Simulation summary

Compound; Symmetry; Method; Remark; Result
Ba2La2ThSb3S2; I4/mmm; r²SCAN+rVV10; -; "ρ_calc 6.06 g cm⁻³; cohesive energy (E_coh) 5.17 eV/atom; density of states at the Fermi energy 0.267 per eV per atom"
Sr4Zn2O (001); P4/nmm; r²SCAN; on the SrO side of (001), N next to Sr, H to O and Sr; "r2SCAN E_act for NH3_ads dissociation 0.22 eV; r2SCAN saddle-point energy for NH3 dissociation -0.4 eV"
Mn2Co8Pt10B (0001); R-3m; r²SCAN; -; surface energy σ 1.4 J/m^2
Y3Co2B2N3; I4/mmm; r²SCAN; -; formation enthalpy -1.3 eV/atom